r2SCAN+rVV10 gives monoclinic CdCa₂TeO₆ [P2₁/c] a rigidity modulus of 59 GPa and a Young's modulus E of 155 GPa.